Calculated properties

crystal & case & functional & N-N bond length in the molecule [Å] & maximum displacement magnitude u$_{max}$ among sheet atoms [angstrom] & total magnetic moment μ$_{tot}$ (spin contribution) [μ_B] \\
\hline
one N2 molecule on free-standing monolayer h-BN with a four-atom hole (one N and its three neighbours) whose 6 rim atoms are replaced by O & in its physisorption well & r2SCAN+rVV10 & 1.099 & 0.08 & 0.00 \\